[DFT-r2SCAN] Ca9Sn3N2 in P-3m1, 300 K (remark: metallic, and in good metals electrons carry most of the heat; the lattice part leaves out scattering by electrons, so may be too high): lattice thermal conductivity = 3.2 W m-1 K-1, κ_L (isotopically pure) = 3.2 W m-1 K-1, lattice thermal conductivity at a grain size of 100 nm = 2.3 W m-1 K-1, phononic thermal diffusivity = 2.1 mm²/s, constant-volume heat capacity = 1.49 MJ/(m³ K), heat-capacity-weighted anharmonic linewidth (% of frequency) = 2.0